Mn4AlSnC2 (P-6m2, no. 187)
functional: r2SCAN meta-GGA
principal component of the electric field gradient at the carbon site: 0.45 ×10²¹ V/m²
asymmetry parameter η of the C EFG tensor: 0.00

In2RuI8 (C2/m)
functional: r2SCAN meta-GGA
r2SCAN band gap before spin-orbit correction: 1.16 eV

Y4FeGe8 (Pmm2, no. 25)
functional: r2SCAN meta-GGA
volume dependence of the magnetic moment, ∂ln m/∂ln V: 0.78
K: 78.0 GPa

Ba2Au3ZnSn4 (P-4m2, no. 115)
functional: r2SCAN meta-GGA
electronic density of states at the Fermi level N(E_F): 0.37 per eV per atom

CuSbS (Pmn21, no. 31)
functional: r2SCAN meta-GGA
S 3p orbital occupancy per atom: 4.7
band center ε_3p − E_F of occupied S states: -4.12 eV

Tl3NpI8 (C222, no. 21)
functional: r²SCAN+U
electronic density of states at the Fermi level N(E_F): 0.34 per eV per atom

CaCu4Ga8 (I4/mmm, no. 139)
functional: r2SCAN meta-GGA
(ρλ)_max (worst transport axis): 15.4 ×10⁻¹⁶ Ω m²

ScPdIn (P-62m, no. 189)
functional: r2SCAN meta-GGA
Re ε_r at 633 nm wavelength: -6.4
imaginary part of the relative permittivity at 633 nm: 25

Ce3Pt3InSn2 (Amm2, no. 38)
functional: r2SCAN meta-GGA
ħω_p: 1.67 eV
rms electron group velocity at E_F: 1.85 ×10⁵ m/s
ρ_0 × λ: 41.8 ×10⁻¹⁶ Ω m²
min. plasma freq.: 1.11 eV
Drude plasma energy (maximum over directions): 2.29 eV
ρλ along the most favorable axis: 24.2 ×10⁻¹⁶ Ω m²

LaPTe (Pnma, no. 62)
functional: r²SCAN + SOC
spin-splitting energy ΔE (VB): 0.00 meV
VB spin-splitting coefficient α: 0.00 eV Å
spin-splitting energy ΔE (CB): 0.00 meV
spin-splitting coefficient α_CB: 0.00 eV Å

Cs2IF7 (C2/c)
functional: r2SCAN meta-GGA
computed smallest direct gap including spin–orbit coupling (SOC): 3.92 eV

Ba4IrO6 (R-3c)
functional: r2SCAN meta-GGA
Ba 5p orbital occupancy per atom: 5.8
centroid of the occupied Ba 5p PDOS (E_VBM = 0): -12.24 eV
Ir 5d orbital occupancy per atom: 6.8
centroid of the occupied Ir 5d PDOS (E_VBM = 0): -3.31 eV
O 2p orbital occupancy per atom: 5.1
centroid of the occupied O 2p PDOS (E_VBM = 0): -3.01 eV